Simulation summary

1. Zn3H4O5 in P-3m1: MACE-MPA-0+D3(BJ) (machine-learned potential) isotropic shear modulus μ (Hill approximation) 28.02 GPa, Hill-averaged Young's modulus 73.77 GPa, elastic modulus C11 142.2 GPa, elastic modulus C12 83.25 GPa, elastic modulus C13 20.55 GPa, elastic modulus C33 100.6 GPa
2. Fe3CoNi8 in P2/m: GGA-PBE E_form -0.1 eV per atom
3. GaAlAs2 in Cm, ε_[100] = +0.75%, uniaxial: GGA-PBEsol V/N 23 A^3/atom
4. BeGeAs2 in R3m: PET-MAD-S 1.6 (machine-learned potential) V/N 20 A^3/atom
5. Li2TaVO6 in R3: GGA-PBE calculated bandgap energy 2.4 eV
6. ZnHgSTe in R3m: Stillinger-Weber (force field) (remark: without LO-TO splitting) ω_max(Γ) 399 cm⁻¹
7. MoReTe4 in Cm: PBE+D3(BJ) V/N 24 A^3/atom
8. Zr2Cr6Fe11 in R-3m: GGA-PBE V/N 13 A^3/atom
9. InAuS3 in Cc: PET-OMAD-S (machine-learned potential) V/N 23 A^3/atom
10. IrRh2Al in P4/mmm, using the IrCo2Al cell parameters: PW91 mean density of states in a window of roughly ±0.2 eV centred on EF 0.957 states/eV per atom, average Fermi velocity 3.763 10⁵ m/s
11. rhombohedral indium(III) oxide, under biaxial strain of -0.5% in the (10-10) plane: GGA-PBE (remark: doubtful) harmonic mean of the directional hole effective masses 1.727 m₀
12. MgZnO2 in P3m1, under biaxial strain of +0.8% in the (0001) plane: RPBE min. optical phonon freq. at Γ (imag. as negative) 124.3 cm⁻¹